DFT results

At the HSE06 level, Rb3K3Hg3TeSe2 (space group Imm2, orthorhombic) (remark: doubtful: it includes the strain energy of another functional's geometry) shows an E_mix (ref. RbKHgTe and RbKHgSe, both F-43m) of -0.155 meV/atom.